First-principles data

r2SCAN+rVV10 run on C53H47 glass (ρ = 1.715 g/cm³) (remark: a learned potential made the glass) finished: harmonic vibrational heat capacity per unit mass at 100 K = 0.257 J/g·K, harmonic vibrational heat capacity per unit mass at 150 K = 0.451 J/g·K, harmonic vibrational heat capacity per unit mass at 200 K = 0.648 J/g·K, harmonic vibrational heat capacity per unit mass at 250 K = 0.851 J/g·K, harmonic vibrational heat capacity per unit mass at 300 K = 1.06 J/g·K, harmonic vibrational heat capacity per unit mass at 400 K = 1.45 J/g·K
r2SCAN+rVV10 run on SiO2-ZnO glass (molar ratio 77:23) (remark: a learned potential made the glass; the cells have voids) finished: harmonic vibrational heat capacity per unit mass at 500 K = 0.852 J/g·K, harmonic vibrational heat capacity per unit mass at 600 K = 0.903 J/g·K
r2SCAN+rVV10 run on In2O3-Ga2O3-SnO2 glass (31.9 mol% SnO2 and 20.2 mol% Ga2O3, balance In2O3) (remark: a learned potential made the glass) finished: harmonic vibrational heat capacity per unit mass at 100 K = 0.169 J/g·K, harmonic vibrational heat capacity per unit mass at 150 K = 0.247 J/g·K, harmonic vibrational heat capacity per unit mass at 200 K = 0.308 J/g·K, harmonic vibrational heat capacity per unit mass at 250 K = 0.353 J/g·K, harmonic vibrational heat capacity per unit mass at 300 K = 0.385 J/g·K, harmonic vibrational heat capacity per unit mass at 400 K = 0.426 J/g·K
r2SCAN+rVV10 run on ZrO2–BaO glass (75 mol% ZrO2, 25 mol% BaO) (remark: a learned potential made the glass) finished: harmonic vibrational heat capacity per unit mass at 500 K = 0.476 J/g·K, harmonic vibrational heat capacity per unit mass at 600 K = 0.490 J/g·K
r2SCAN+rVV10 run on Se64Sb20Si16 glass (remark: a learned potential made the glass) finished: harmonic vibrational heat capacity per unit mass at 500 K = 0.305 J/g·K, harmonic vibrational heat capacity per unit mass at 600 K = 0.308 J/g·K
r2SCAN run on non-crystalline Zr55Cu30Al10Ni5 (remark: a learned potential made the glass) finished: harmonic vibrational heat capacity per unit mass at 100 K = 0.224 J/g·K, harmonic vibrational heat capacity per unit mass at 150 K = 0.274 J/g·K, harmonic vibrational heat capacity per unit mass at 200 K = 0.297 J/g·K, harmonic vibrational heat capacity per unit mass at 250 K = 0.309 J/g·K, harmonic vibrational heat capacity per unit mass at 300 K = 0.316 J/g·K, harmonic vibrational heat capacity per unit mass at 400 K = 0.323 J/g·K
r2SCAN run on non-crystalline Fe51B32Co17 (remark: a learned potential made the glass) finished: harmonic vibrational heat capacity per unit mass at 100 K = 0.220 J/g·K, harmonic vibrational heat capacity per unit mass at 150 K = 0.330 J/g·K, harmonic vibrational heat capacity per unit mass at 200 K = 0.404 J/g·K, harmonic vibrational heat capacity per unit mass at 250 K = 0.453 J/g·K, harmonic vibrational heat capacity per unit mass at 300 K = 0.486 J/g·K, harmonic vibrational heat capacity per unit mass at 400 K = 0.526 J/g·K
r2SCAN run on non-crystalline Zr79Nb21 (remark: a learned potential made the glass; some cells are partly ordered) finished: harmonic vibrational heat capacity per unit mass at 100 K = 0.204 J/g·K, harmonic vibrational heat capacity per unit mass at 150 K = 0.238 J/g·K, harmonic vibrational heat capacity per unit mass at 200 K = 0.252 J/g·K, harmonic vibrational heat capacity per unit mass at 250 K = 0.259 J/g·K, harmonic vibrational heat capacity per unit mass at 300 K = 0.263 J/g·K, harmonic vibrational heat capacity per unit mass at 400 K = 0.267 J/g·K